Relaxed structures from a DFT study of the reaction O-H* + Hf(NEtMe)4 → O-Hf(NEtMe)3* + HNEtMe (first ligand exchange) on hydroxylated monoclinic HfO2(-111), with 2.3 terminal OH, 2.3 bridging OH and 2.3 H2O per nm²

They can include metastable forms, forms that only their symmetry keeps from distorting, and reference structures, such as a clean host or a free molecule. Many lattices were held, and may come from another functional. Learned potentials proposed many of the starting structures, and made any amorphous part.

A slab (12 C, 56 H, 37 Hf, 4 N and 84 O atoms), relaxed in r2SCAN+rVV10 with the first 54 atoms held:
193
Lattice="11.8704 0 0 -4.9449 11.0328 0 0 0 30" pbc="T T F"
H 5.781 0.335 6.001
H 0.175 4.016 6.002
H 6.436 7.677 6
H 2.74 1.61 6.149
H 3.403 8.965 6.148
O 3.085 2.509 6.249
H 2.27 3.106 6.204
H 9.008 5.277 6.155
H 8.532 6.772 6.205
O 3.746 9.864 6.249
H 2.931 10.46 6.204
O -2.521 6.178 6.25
O 6.57 0.337 6.549
O 7.226 7.679 6.548
O 0.965 4.016 6.55
H 7.351 2.435 6.778
H 1.745 6.111 6.779
H -3.86 9.795 6.774
O 7.866 3.129 7.224
O 2.26 6.805 7.224
O -3.345 10.486 7.223
O 10.631 0.476 7.784
O 5.025 4.154 7.785
O -0.58 7.831 7.784
O 4.208 0.469 7.934
O -1.397 4.146 7.936
O 4.867 7.824 7.936
Hf 9.511 2.274 8.338
Hf 3.906 5.952 8.338
Hf -1.699 9.63 8.337
Hf 3.778 2.548 8.42
Hf -1.828 6.225 8.42
Hf 4.438 9.903 8.42
O 8.237 0.675 8.486
O 2.632 4.353 8.487
O -2.974 8.031 8.483
Hf 6.253 0.118 8.598
O 1.75 1.951 8.561
Hf 0.649 3.796 8.598
O 8.016 5.628 8.565
Hf 6.913 7.473 8.598
O 2.41 9.307 8.561
Hf 0.501 0.396 8.899
Hf 6.766 4.074 8.9
Hf 1.161 7.751 8.899
O 5.815 2.093 9.198
O 0.21 5.771 9.199
O 6.476 9.449 9.198
O -0.583 2.231 9.48
O 5.682 5.909 9.48
O 0.077 9.586 9.479
O 8.479 3.11 9.806
O 2.873 6.789 9.806
O -2.731 10.466 9.805
O 3.737 2.849 10.458
O -1.86 6.53 10.464
O 4.399 10.204 10.456
O 6.617 0.161 10.834
O 1.015 3.853 10.838
O 7.279 7.518 10.837
O 0.205 0.291 11.021
O 6.469 3.969 11.021
O 0.868 7.644 11.025
Hf 5.462 1.996 11.355
Hf -0.145 5.674 11.363
Hf 6.122 9.35 11.353
O 4.207 0.412 11.603
Hf -0.264 2.298 11.61
O -1.401 4.092 11.59
Hf 6 5.972 11.609
O 4.861 7.771 11.6
Hf 0.396 9.648 11.615
O 9.651 1.684 11.82
Hf 8.509 3.483 11.811
O 4.033 5.368 11.817
Hf 2.904 7.166 11.814
O -1.563 9.036 11.816
Hf -2.701 10.843 11.808
Hf 8.389 0.101 12.038
Hf 2.787 3.778 12.045
Hf -2.813 7.45 12.046
O 1.764 1.814 12.385
O 8.037 5.484 12.386
O 2.43 9.164 12.398
O 7.232 1.935 12.566
O 1.616 5.618 12.602
O -3.974 9.286 12.564
O 4.507 2.925 12.93
O 5.167 10.279 12.929
O -1.082 6.586 12.969
O -0.231 2.693 13.62
O 6.022 6.335 13.612
O 0.412 9.982 13.627
O 8.834 3.54 13.932
O -2.38 10.91 13.922
O 3.195 7.232 13.955
O 8.036 0 14.186
O 2.436 3.683 14.196
O -3.162 7.352 14.19
Hf 1.48 1.71 14.521
Hf 7.741 5.383 14.511
Hf 2.135 9.074 14.537
O 0.232 0.133 14.818
Hf 7.592 1.982 14.801
Hf 1.967 5.652 14.803
Hf -3.61 9.332 14.769
O 5.608 1.428 14.887
O 6.499 3.823 14.855
O 6.269 8.779 14.882
Hf 4.482 3.226 14.968
O 0.023 5.109 15.033
Hf -1.126 6.932 15.012
O 0.89 7.502 14.994
Hf 5.13 10.581 14.96
Hf -1.269 3.489 15.099
Hf 5.004 7.192 15.086
Hf -0.614 10.869 15.089
O 4.081 5.299 15.417
O -1.568 9.002 15.438
O 9.631 1.619 15.467
O 3.212 1.612 15.619
O 9.469 5.273 15.633
O 3.887 8.986 15.635
O 6.701 6.386 16.149
O 0.347 2.575 16.155
O 1.079 10.095 16.163
H 7.208 7.126 16.539
H 1.579 10.82 16.583
O -3.921 9.028 16.819
O 7.282 1.792 16.855
H 3.052 5.262 16.859
O 2.08 5.389 16.932
H 0.726 2.993 16.975
O 4.992 3.159 17.15
O 5.851 10.598 17.129
H 11.181 0.456 17.173
H 6.647 9.976 17.175
H 5.902 2.776 17.281
O -1.082 6.801 17.264
H -3.108 8.982 17.335
H 8.1 1.746 17.361
H -1.682 6.051 17.386
H 1.736 7.774 17.527
H 4.798 3.937 17.735
H -1.468 4.087 17.879
H -0.313 6.683 17.948
H 3.759 6.995 17.891
H 1.589 1.262 18.122
H 5.457 6.532 18.146
H 0.449 8.724 18.236
H 2.904 2.376 18.458
C 1.274 8.042 18.477
H -0.633 1.856 18.559
C 4.459 6.544 18.605
C 1.914 2.063 18.807
N 0.973 3.182 18.789
C -1.412 3.811 18.941
N 4.046 5.191 18.998
Hf 1.911 5.032 19.101
H 2.006 8.603 19.073
C -0.36 2.74 19.159
H 9.468 3.463 19.245
N 0.785 6.833 19.155
H -1.189 4.722 19.508
H 6.037 4.77 19.504
H 4.511 7.234 19.465
H 4.875 2.564 19.687
H 2.024 1.617 19.809
H -1.117 7.451 19.832
C 5.037 4.714 19.974
H -0.396 2.397 20.207
C -0.132 7.182 20.255
C 4.813 3.304 20.489
H 0.296 9.289 20.627
H 5.085 5.408 20.83
H -0.279 6.288 20.868
H 3.836 3.214 20.968
H 5.58 3.062 21.229
N 1.88 4.752 21.154
C 0.315 8.333 21.153
H 2.97 6.551 21.312
H 1.231 2.786 21.389
H 1.324 8.177 21.538
C 1.377 3.684 21.996
H -0.736 4.174 21.99
C 2.545 5.766 21.951
H -0.365 8.412 22.006
H 3.374 5.335 22.538
C 0.069 4.013 22.713
H 1.872 6.268 22.663
H 2.139 3.42 22.753
H 0.16 4.917 23.321
H -0.231 3.195 23.376

A slab (12 C, 56 H, 37 Hf, 4 N and 84 O atoms), relaxed in r2SCAN+rVV10 with the first 54 atoms held:
193
Lattice="11.8704 0 0 -4.9449 11.0328 0 0 0 30" pbc="T T F"
H 5.781 0.335 6.001
H 0.175 4.016 6.002
H 6.436 7.677 6
H 2.74 1.61 6.149
H 3.403 8.965 6.148
O 3.085 2.509 6.249
H 2.27 3.106 6.204
H 9.008 5.277 6.155
H 8.532 6.772 6.205
O 3.746 9.864 6.249
H 2.931 10.46 6.204
O -2.521 6.178 6.25
O 6.57 0.337 6.549
O 7.226 7.679 6.548
O 0.965 4.016 6.55
H 7.351 2.435 6.778
H 1.745 6.111 6.779
H -3.86 9.795 6.774
O 7.866 3.129 7.224
O 2.26 6.805 7.224
O -3.345 10.486 7.223
O 10.631 0.476 7.784
O 5.025 4.154 7.785
O -0.58 7.831 7.784
O 4.208 0.469 7.934
O -1.397 4.146 7.936
O 4.867 7.824 7.936
Hf 9.511 2.274 8.338
Hf 3.906 5.952 8.338
Hf -1.699 9.63 8.337
Hf 3.778 2.548 8.42
Hf -1.828 6.225 8.42
Hf 4.438 9.903 8.42
O 8.237 0.675 8.486
O 2.632 4.353 8.487
O -2.974 8.031 8.483
Hf 6.253 0.118 8.598
O 1.75 1.951 8.561
Hf 0.649 3.796 8.598
O 8.016 5.628 8.565
Hf 6.913 7.473 8.598
O 2.41 9.307 8.561
Hf 0.501 0.396 8.899
Hf 6.766 4.074 8.9
Hf 1.161 7.751 8.899
O 5.815 2.093 9.198
O 0.21 5.771 9.199
O 6.476 9.449 9.198
O -0.583 2.231 9.48
O 5.682 5.909 9.48
O 0.077 9.586 9.479
O 8.479 3.11 9.806
O 2.873 6.789 9.806
O -2.731 10.466 9.805
O 3.738 2.854 10.457
O -1.862 6.535 10.467
O 4.401 10.201 10.456
O 6.618 0.161 10.831
O 1.014 3.859 10.844
O 7.282 7.518 10.843
O 0.205 0.289 11.022
O 6.469 3.971 11.02
O 0.87 7.645 11.027
Hf 5.461 1.996 11.354
Hf -0.159 5.683 11.381
Hf 6.128 9.347 11.354
O 4.207 0.414 11.598
Hf -0.266 2.301 11.607
O -1.407 4.088 11.579
Hf 6.004 5.975 11.608
O 4.862 7.773 11.605
Hf 0.398 9.648 11.613
O 9.649 1.682 11.818
Hf 8.508 3.483 11.808
O 4.031 5.371 11.815
Hf 2.904 7.168 11.813
O -1.559 9.038 11.822
Hf -2.7 10.842 11.804
Hf 8.391 0.099 12.035
Hf 2.785 3.783 12.042
Hf -2.793 7.44 12.07
O 1.764 1.819 12.375
O 8.034 5.483 12.394
O 2.432 9.164 12.4
O 7.228 1.932 12.564
O 1.615 5.624 12.618
O -3.97 9.283 12.573
O 4.506 2.93 12.932
O 5.168 10.278 12.931
O -1.095 6.565 12.982
O -0.229 2.701 13.617
O 6.013 6.327 13.613
O 0.421 9.993 13.623
O 8.832 3.526 13.921
O -2.387 10.932 13.911
O 3.192 7.236 13.956
O 8.041 0.002 14.188
O 2.435 3.69 14.2
O -3.163 7.349 14.225
Hf 1.482 1.712 14.502
Hf 7.746 5.381 14.516
Hf 2.129 9.076 14.538
O 0.23 0.14 14.822
Hf 7.593 1.982 14.791
Hf 1.949 5.662 14.794
Hf -3.609 9.34 14.765
O 5.609 1.439 14.879
O 6.501 3.825 14.873
O 6.263 8.785 14.883
Hf 4.483 3.228 14.967
O 0.891 7.509 15.018
Hf 5.129 10.582 14.958
Hf -1.278 3.492 15.098
O 0.029 5.104 15.078
Hf -1.142 6.944 15.126
Hf 5.005 7.198 15.076
Hf -0.619 10.88 15.075
O -1.573 9.048 15.415
O 9.633 1.625 15.48
O 4.065 5.305 15.45
O 3.208 1.624 15.616
O 9.457 5.226 15.632
O 3.882 8.988 15.644
O 0.351 2.56 16.165
O 6.693 6.398 16.153
O 1.073 10.115 16.166
H 7.205 7.148 16.52
H 1.575 10.86 16.552
O 7.279 1.741 16.849
H 3.071 5.282 16.812
O -3.913 9.01 16.815
H 0.82 3.023 16.888
O 2.102 5.411 16.978
H 11.215 0.457 17.146
O 5.868 10.606 17.137
O 5.01 3.105 17.158
O -1.163 6.945 17.209
H 6.655 9.975 17.18
H 8.106 1.698 17.34
H 5.92 2.712 17.267
H -3.082 8.906 17.295
H -1.792 6.254 17.445
H 2.024 7.776 17.569
H 4.828 3.856 17.776
H 3.959 6.861 17.943
H -1.024 4.393 17.966
H 1.564 1.177 18.111
H 5.61 6.284 18.212
H 0.862 8.896 18.239
H 0.106 6.747 18.266
H -0.56 1.977 18.502
H 2.994 2.138 18.463
C 1.545 8.085 18.496
C 4.618 6.375 18.672
C 1.987 1.905 18.82
N 1.162 3.106 18.876
C -1.133 3.985 18.979
N 0.8 6.926 19.05
H 9.686 3.721 19.127
Hf 1.998 4.972 19.095
N 4.102 5.062 19.078
C -0.225 2.785 19.171
H 2.303 8.444 19.196
H 4.71 7.067 19.527
H 4.836 2.413 19.74
H 6.034 4.592 19.732
H -0.902 4.788 19.688
H 2.065 1.409 19.801
H -1.099 7.486 19.754
C 5 4.544 20.118
H -0.333 2.388 20.196
C -0.104 7.323 20.187
H 0.225 9.473 20.368
C 4.708 3.123 20.561
H 3.69 3.031 20.947
H -0.165 6.472 20.869
H 4.984 5.213 20.995
C 0.301 8.564 20.966
N 1.87 4.92 21.163
H 2.906 6.755 21.222
H 5.398 2.839 21.361
H 1.315 8.499 21.362
H 1.259 2.958 21.488
H -0.378 8.67 21.816
C 2.451 6.023 21.903
H -0.748 4.325 22.017
C 1.379 3.885 22.057
H 1.722 6.572 22.519
H 3.247 5.676 22.582
C 0.058 4.217 22.749
H 2.141 3.678 22.83
H 0.123 5.148 23.319
H -0.225 3.422 23.447

A slab (12 C, 56 H, 37 Hf, 4 N and 84 O atoms), relaxed in r2SCAN+rVV10 with the first 54 atoms held:
193
Lattice="11.8704 0 0 -4.9449 11.0328 0 0 0 30" pbc="T T F"
H 5.781 0.335 6.001
H 0.175 4.016 6.002
H 6.436 7.677 6
H 2.74 1.61 6.149
H 3.403 8.965 6.148
O 3.085 2.509 6.249
H 2.27 3.106 6.204
H 9.008 5.277 6.155
H 8.532 6.772 6.205
O 3.746 9.864 6.249
H 2.931 10.46 6.204
O -2.521 6.178 6.25
O 6.57 0.337 6.549
O 7.226 7.679 6.548
O 0.965 4.016 6.55
H 7.351 2.435 6.778
H 1.745 6.111 6.779
H -3.86 9.795 6.774
O 7.866 3.129 7.224
O 2.26 6.805 7.224
O -3.345 10.486 7.223
O 10.631 0.476 7.784
O 5.025 4.154 7.785
O -0.58 7.831 7.784
O 4.208 0.469 7.934
O -1.397 4.146 7.936
O 4.867 7.824 7.936
Hf 9.511 2.274 8.338
Hf 3.906 5.952 8.338
Hf -1.699 9.63 8.337
Hf 3.778 2.548 8.42
Hf -1.828 6.225 8.42
Hf 4.438 9.903 8.42
O 8.237 0.675 8.486
O 2.632 4.353 8.487
O -2.974 8.031 8.483
Hf 6.253 0.118 8.598
O 1.75 1.951 8.561
Hf 0.649 3.796 8.598
O 8.016 5.628 8.565
Hf 6.913 7.473 8.598
O 2.41 9.307 8.561
Hf 0.501 0.396 8.899
Hf 6.766 4.074 8.9
Hf 1.161 7.751 8.899
O 5.815 2.093 9.198
O 0.21 5.771 9.199
O 6.476 9.449 9.198
O -0.583 2.231 9.48
O 5.682 5.909 9.48
O 0.077 9.586 9.479
O 8.479 3.11 9.806
O 2.873 6.789 9.806
O -2.731 10.466 9.805
O 3.739 2.845 10.463
O -1.867 6.526 10.456
O 4.4 10.199 10.458
O 6.615 0.174 10.843
O 1.014 3.837 10.841
O 7.276 7.523 10.834
O 0.203 0.288 11.021
O 6.473 3.966 11.023
O 0.863 7.648 11.021
Hf 5.451 2.001 11.363
Hf -0.139 5.676 11.357
Hf 6.126 9.348 11.356
O 4.202 0.413 11.606
Hf -0.266 2.291 11.613
O -1.398 4.092 11.599
Hf 5.998 5.974 11.615
O 4.865 7.77 11.6
Hf 0.391 9.654 11.623
O 9.636 1.684 11.802
Hf 8.516 3.495 11.798
O 4.042 5.36 11.812
Hf 2.902 7.161 11.808
O -1.567 9.043 11.813
Hf -2.702 10.839 11.814
Hf 8.396 0.09 12.031
Hf -2.818 7.458 12.036
Hf 2.792 3.775 12.051
O 1.764 1.802 12.394
O 8.034 5.489 12.384
O 2.423 9.165 12.381
O 7.233 1.939 12.593
O 1.633 5.613 12.564
O -3.98 9.292 12.576
O -1.097 6.614 12.928
O 5.171 10.28 12.939
O 4.518 2.916 12.955
O -0.278 2.607 13.627
O 6.023 6.332 13.624
O 0.409 10.005 13.643
O 8.83 3.553 13.919
O 3.219 7.239 13.932
O -2.381 10.897 13.953
O 2.413 3.665 14.18
O -3.176 7.351 14.184
O 3.089 11.025 14.182
Hf 1.468 1.706 14.518
Hf 7.743 5.388 14.511
Hf 2.134 9.046 14.509
Hf 7.591 1.977 14.722
O -0.023 5.081 14.84
Hf 1.982 5.635 14.797
Hf -3.618 9.324 14.802
O 0.226 0.14 14.879
O 6.513 3.812 14.882
O 0.893 7.477 14.856
O 6.261 8.774 14.909
O 5.635 1.402 14.982
Hf 4.455 3.231 15.02
Hf -1.139 6.896 14.967
Hf 5.124 10.576 14.976
Hf -1.282 3.508 15.09
Hf 4.977 7.183 15.094
Hf -0.622 10.856 15.134
O 4.031 5.306 15.386
O 9.563 1.634 15.501
O -1.577 8.963 15.468
O 3.216 1.637 15.609
O 9.477 5.297 15.633
O 3.876 8.986 15.63
O 0.372 2.684 16.175
O 6.666 6.34 16.169
O 1.052 9.931 16.19
H 0.885 3.418 16.579
H 7.172 7.043 16.618
H 1.578 10.55 16.715
O 1.635 5.257 16.797
O 7.236 1.817 16.943
O -3.945 9.069 16.851
H 5.648 4.172 17.012
O 5.098 3.379 17.126
H 0.365 6.197 17.148
O -0.426 6.841 17.131
H 6.407 2.347 17.18
H 6.619 9.991 17.195
O 5.799 10.586 17.158
H 11.084 0.45 17.298
H -0.031 7.718 17.25
H 3.689 0.026 17.441
H -3.152 9.083 17.398
H 2.357 5.159 17.467
H 7.908 1.997 17.613
H 4.933 5.993 17.762
H 1.612 1.059 17.894
H 3.524 7.044 17.928
H 5.176 0.621 18.225
C 4.12 0.388 18.417
H 6.923 4.997 18.364
H 8.235 3.839 18.526
C 4.205 6.369 18.491
N 3.439 1.583 18.809
C 2 1.441 18.854
H 1.527 2.416 19.024
N 3.451 5.231 19.005
H 5.484 8.029 19.035
H -0.378 9.371 18.969
C 7.397 4.313 19.076
Hf 4.393 3.356 19.289
H 1.701 6.39 19.302
C -0.905 10.238 19.38
C 4.955 7.205 19.526
H 7.552 0.827 19.605
H -1.941 9.943 19.572
H 1.644 0.772 19.654
H 8.896 1.989 19.749
N 6.449 3.384 19.656
C 2.334 5.664 19.839
H 7.871 4.94 19.85
H 1.707 4.81 20.106
H 5.691 6.594 20.058
C 8.038 1.548 20.272
H 4.278 7.643 20.263
H -0.445 10.497 20.338
C 7.044 2.612 20.738
H 2.652 6.138 20.778
H 8.442 0.992 21.123
H 6.237 2.123 21.296
N 3.859 3.167 21.277
H 3.148 1.219 21.35
H 7.555 3.286 21.45
H 4.839 5 21.617
H 1.143 2.661 21.668
C 3.209 2.093 22.005
C 4.309 4.218 22.173
C 1.805 2.431 22.508
H 3.486 4.71 22.713
H 3.832 1.796 22.869
H 5.008 3.828 22.933
H 1.379 1.586 23.058
H 1.809 3.293 23.18

A slab (12 C, 56 H, 37 Hf, 4 N and 84 O atoms), relaxed in r2SCAN+rVV10 with the first 54 atoms held:
193
Lattice="11.8704 0 0 -4.9449 11.0328 0 0 0 30" pbc="T T F"
H 5.781 0.335 6.001
H 0.175 4.016 6.002
H 6.436 7.677 6
H 2.74 1.61 6.149
H 3.403 8.965 6.148
O 3.085 2.509 6.249
H 2.27 3.106 6.204
H 9.008 5.277 6.155
H 8.532 6.772 6.205
O 3.746 9.864 6.249
H 2.931 10.46 6.204
O -2.521 6.178 6.25
O 6.57 0.337 6.549
O 7.226 7.679 6.548
O 0.965 4.016 6.55
H 7.351 2.435 6.778
H 1.745 6.111 6.779
H -3.86 9.795 6.774
O 7.866 3.129 7.224
O 2.26 6.805 7.224
O -3.345 10.486 7.223
O 10.631 0.476 7.784
O 5.025 4.154 7.785
O -0.58 7.831 7.784
O 4.208 0.469 7.934
O -1.397 4.146 7.936
O 4.867 7.824 7.936
Hf 9.511 2.274 8.338
Hf 3.906 5.952 8.338
Hf -1.699 9.63 8.337
Hf 3.778 2.548 8.42
Hf -1.828 6.225 8.42
Hf 4.438 9.903 8.42
O 8.237 0.675 8.486
O 2.632 4.353 8.487
O -2.974 8.031 8.483
Hf 6.253 0.118 8.598
O 1.75 1.951 8.561
Hf 0.649 3.796 8.598
O 8.016 5.628 8.565
Hf 6.913 7.473 8.598
O 2.41 9.307 8.561
Hf 0.501 0.396 8.899
Hf 6.766 4.074 8.9
Hf 1.161 7.751 8.899
O 5.815 2.093 9.198
O 0.21 5.771 9.199
O 6.476 9.449 9.198
O -0.583 2.231 9.48
O 5.682 5.909 9.48
O 0.077 9.586 9.479
O 8.479 3.11 9.806
O 2.873 6.789 9.806
O -2.731 10.466 9.805
O 3.738 2.846 10.462
O -1.867 6.525 10.458
O 4.401 10.198 10.455
O 6.615 0.173 10.841
O 1.014 3.838 10.841
O 7.277 7.522 10.835
O 0.204 0.288 11.02
O 6.472 3.969 11.022
O 0.863 7.645 11.021
Hf 5.449 2.002 11.362
Hf -0.139 5.676 11.357
Hf 6.127 9.347 11.355
O 4.201 0.412 11.602
Hf -0.265 2.292 11.613
O -1.397 4.093 11.598
Hf 5.998 5.975 11.621
O 4.865 7.769 11.601
Hf 0.391 9.653 11.62
O 9.637 1.687 11.805
Hf 8.515 3.499 11.797
O 4.043 5.36 11.816
Hf 2.904 7.159 11.81
O -1.567 9.04 11.813
Hf -2.703 10.836 11.814
Hf 8.395 0.094 12.025
Hf -2.819 7.456 12.039
Hf 2.792 3.773 12.052
O 1.764 1.801 12.394
O 8.032 5.491 12.387
O 2.425 9.163 12.376
O 7.232 1.946 12.582
O 1.633 5.611 12.568
O -3.98 9.29 12.578
O -1.097 6.607 12.934
O 5.173 10.281 12.934
O 4.514 2.913 12.954
O -0.274 2.614 13.627
O 6.024 6.341 13.634
O 0.407 10.002 13.638
O 8.831 3.557 13.918
O 3.224 7.235 13.938
O -2.378 10.894 13.951
O 8.03 0.004 14.165
O 2.413 3.661 14.184
O -3.176 7.35 14.189
Hf 1.471 1.704 14.517
Hf 7.738 5.388 14.517
Hf 2.133 9.049 14.499
Hf 7.59 1.98 14.712
Hf 1.99 5.632 14.796
Hf -3.615 9.322 14.806
O 0.229 0.141 14.868
O 6.508 3.809 14.874
O -0.013 5.081 14.866
O 0.898 7.475 14.857
O 6.266 8.775 14.924
O 5.631 1.399 14.966
Hf 4.458 3.225 15.024
Hf -1.135 6.894 14.97
Hf 5.125 10.588 14.965
Hf -1.281 3.509 15.091
Hf 4.98 7.193 15.111
Hf -0.621 10.854 15.131
O 4.038 5.295 15.385
O 9.564 1.636 15.496
O -1.573 8.958 15.468
O 3.216 1.627 15.614
O 9.478 5.297 15.636
O 3.875 9.017 15.598
O 0.369 2.675 16.179
O 6.653 6.317 16.19
O 1.061 9.935 16.183
H 0.886 3.401 16.589
H 7.165 7.012 16.643
H 1.589 10.569 16.687
O 1.675 5.27 16.814
O 7.227 1.812 16.909
O -3.937 9.094 16.858
O 5.078 3.354 17.145
H 5.52 4.216 17.062
O -0.41 6.854 17.14
H 6.404 2.347 17.163
H 0.381 6.218 17.165
H 3.739 6.894 17.212
H -0.017 7.736 17.236
H 6.629 10.02 17.19
O 5.803 10.606 17.152
H 11.08 0.475 17.28
H 2.418 5.167 17.447
H -3.143 9.114 17.403
H -1.287 10.937 17.427
H 7.898 1.963 17.586
H 1.61 1.021 17.811
H 4.991 7.981 17.941
C 4.154 7.303 18.143
H 5.153 0.512 18.19
C 4.102 0.265 18.396
H 7.236 4.479 18.397
H 5.498 5.719 18.62
H 3.354 7.912 18.576
C 1.975 1.316 18.809
N 3.414 1.45 18.81
H 8.467 3.331 18.909
H -0.35 9.256 18.948
C 4.57 6.138 19.035
H 1.504 2.275 19.055
C 7.543 3.846 19.238
N 3.579 5.077 19.167
H 7.234 0.256 19.323
Hf 4.428 3.157 19.344
H 1.785 6.225 19.336
C -0.892 10.113 19.36
H 1.599 0.578 19.536
H 8.718 1.206 19.536
H -1.919 9.798 19.562
N 6.492 2.94 19.651
C 2.408 5.521 19.907
C 7.817 0.841 20.042
H 4.841 6.548 20.028
H 7.864 4.517 20.054
H 1.777 4.664 20.161
H -0.43 10.386 20.313
C 6.977 1.976 20.633
H 8.155 0.162 20.83
H 2.684 6.021 20.849
H 6.114 1.543 21.152
H 2.862 1.121 21.31
N 3.872 2.951 21.333
H 7.574 2.488 21.409
H 4.623 4.869 21.652
C 3.21 1.868 22.024
C 4.194 4.045 22.239
H 2.336 2.227 22.598
H 3.863 1.348 22.744
H 3.267 4.442 22.693
H 6.113 3.324 22.964
C 5.171 3.704 23.365
H 4.76 2.953 24.043
H 5.386 4.598 23.958

A slab (12 C, 56 H, 37 Hf, 4 N and 84 O atoms), relaxed in r2SCAN+rVV10 with the first 54 atoms held:
193
Lattice="11.8704 0 0 -4.9449 11.0328 0 0 0 30" pbc="T T F"
H 5.781 0.335 6.001
H 0.175 4.016 6.002
H 6.436 7.677 6
H 2.74 1.61 6.149
H 3.403 8.965 6.148
O 3.085 2.509 6.249
H 2.27 3.106 6.204
H 9.008 5.277 6.155
H 8.532 6.772 6.205
O 3.746 9.864 6.249
H 2.931 10.46 6.204
O -2.521 6.178 6.25
O 6.57 0.337 6.549
O 7.226 7.679 6.548
O 0.965 4.016 6.55
H 7.351 2.435 6.778
H 1.745 6.111 6.779
H -3.86 9.795 6.774
O 7.866 3.129 7.224
O 2.26 6.805 7.224
O -3.345 10.486 7.223
O 10.631 0.476 7.784
O 5.025 4.154 7.785
O -0.58 7.831 7.784
O 4.208 0.469 7.934
O -1.397 4.146 7.936
O 4.867 7.824 7.936
Hf 9.511 2.274 8.338
Hf 3.906 5.952 8.338
Hf -1.699 9.63 8.337
Hf 3.778 2.548 8.42
Hf -1.828 6.225 8.42
Hf 4.438 9.903 8.42
O 8.237 0.675 8.486
O 2.632 4.353 8.487
O -2.974 8.031 8.483
Hf 6.253 0.118 8.598
O 1.75 1.951 8.561
Hf 0.649 3.796 8.598
O 8.016 5.628 8.565
Hf 6.913 7.473 8.598
O 2.41 9.307 8.561
Hf 0.501 0.396 8.899
Hf 6.766 4.074 8.9
Hf 1.161 7.751 8.899
O 5.815 2.093 9.198
O 0.21 5.771 9.199
O 6.476 9.449 9.198
O -0.583 2.231 9.48
O 5.682 5.909 9.48
O 0.077 9.586 9.479
O 8.479 3.11 9.806
O 2.873 6.789 9.806
O -2.731 10.466 9.805
O 3.737 2.846 10.462
O -1.866 6.525 10.458
O 4.402 10.198 10.455
O 6.614 0.172 10.841
O 1.014 3.839 10.841
O 7.277 7.521 10.835
O 0.204 0.288 11.021
O 6.472 3.97 11.022
O 0.863 7.644 11.021
Hf 5.448 2.002 11.363
Hf -0.138 5.676 11.358
Hf 6.127 9.347 11.356
O 4.202 0.412 11.604
Hf -0.265 2.292 11.614
O -1.397 4.093 11.597
Hf 5.997 5.975 11.621
O 4.865 7.769 11.601
Hf 0.391 9.652 11.618
O 9.638 1.686 11.806
Hf 8.516 3.499 11.797
O 4.042 5.36 11.814
Hf 2.904 7.159 11.81
O -1.567 9.04 11.811
Hf -2.703 10.836 11.814
Hf 8.396 0.092 12.024
Hf -2.819 7.456 12.04
Hf 2.793 3.774 12.054
O 1.763 1.801 12.395
O 8.032 5.491 12.388
O 2.425 9.163 12.377
O 7.234 1.945 12.58
O 1.632 5.61 12.573
O -3.98 9.289 12.577
O -1.096 6.608 12.936
O 5.173 10.279 12.934
O 4.514 2.918 12.952
O -0.272 2.619 13.627
O 6.023 6.34 13.634
O 0.405 9.995 13.635
O 8.83 3.557 13.917
O 3.223 7.236 13.939
O -2.38 10.894 13.95
O 8.031 0.001 14.165
O 2.413 3.658 14.188
O -3.177 7.352 14.19
Hf 1.471 1.704 14.519
Hf 7.738 5.388 14.516
Hf 2.134 9.049 14.502
Hf 7.589 1.978 14.708
Hf 1.99 5.632 14.8
Hf -3.617 9.324 14.806
O 0.225 0.142 14.861
O 5.625 1.4 14.941
O 6.513 3.807 14.879
O -0.012 5.082 14.875
O 0.9 7.476 14.866
O 6.266 8.776 14.926
Hf 4.458 3.221 15.027
Hf -1.134 6.896 14.973
Hf 5.124 10.587 14.967
Hf -1.284 3.509 15.092
Hf 4.979 7.193 15.11
Hf -0.62 10.85 15.123
O 4.037 5.295 15.385
O 9.562 1.638 15.494
O -1.573 8.959 15.469
O 3.217 1.62 15.622
O 9.478 5.299 15.634
O 3.875 9.013 15.604
O 0.363 2.672 16.18
O 6.65 6.318 16.191
O 1.06 9.952 16.179
H 0.879 3.399 16.589
H 7.16 7.01 16.649
H 1.578 10.607 16.669
O 1.679 5.261 16.822
O 7.203 1.731 16.894
O -3.936 9.12 16.86
H 5.547 4.204 17.043
H 6.392 2.282 17.146
O 5.092 3.349 17.134
O -0.419 6.854 17.148
O 5.801 10.615 17.15
H 0.372 6.223 17.178
H 3.827 6.809 17.24
H 6.631 10.032 17.191
H 11.072 0.486 17.279
H -0.036 7.736 17.27
H 2.429 5.16 17.44
H -3.145 9.149 17.409
H -1.206 10.853 17.535
H 7.858 1.862 17.591
H 1.816 1.163 17.744
H 4.948 7.993 18.026
H 7.237 4.551 18.161
C 4.152 7.259 18.189
C 4.044 0.139 18.568
H 5.138 0.1 18.614
H 8.563 3.484 18.589
H 3.285 7.806 18.569
C 2.114 1.568 18.726
H 1.86 2.64 18.682
H 5.561 5.756 18.74
N 3.554 1.44 18.875
C 7.648 3.963 18.988
C 4.599 6.134 19.118
N 3.664 5.024 19.244
H -1.285 10.369 19.221
H 7.617 0.369 19.333
H 9.02 1.46 19.344
Hf 4.589 3.143 19.371
H 1.796 6.053 19.408
N 6.686 3.023 19.531
H 0.208 1.015 19.599
C 1.276 0.918 19.825
H 8.006 4.678 19.751
H -3.454 10.881 19.919
C 8.198 1.06 19.952
C 2.466 5.394 19.981
H 4.819 6.576 20.11
H 1.892 4.499 20.242
C 7.312 2.165 20.532
H 8.664 0.477 20.752
H 1.464 1.39 20.791
H 2.707 5.914 20.922
H 6.527 1.702 21.139
H 7.921 2.771 21.228
H 3.664 0.882 21.421
N 4.226 2.895 21.401
H 4.578 4.924 21.711
C 3.916 1.68 22.122
C 4.421 4.017 22.309
H 4.752 1.318 22.744
H 3.058 1.818 22.805
H 6.534 3.762 22.751
H 3.497 4.189 22.892
C 5.59 3.89 23.286
H 5.665 4.794 23.899
H 5.465 3.044 23.966
